Computed values

At the RPBE ΔSCF on r2SCAN+rVV10 geometries level, a surface Cu atom (bonded to 9 Cu, and to I of the adsorbate; level with the adsorbate-free surface's top heavy atom; one of 3 alike) beside reacted HI (split into I (on Cu) and H (on Cu)) on bare Cu(111) (coverage 1.14 per nm²) (remark: its lab check passed, but had no case like this; other products may be lower) shows an EB(Cu 2p3/2) (EF = 0, calibrated to one experimental line) of 932.70 eV and a binding energy offset of the copper 2p3/2 photoemission peak from the substrate's own peak of -0.11 eV.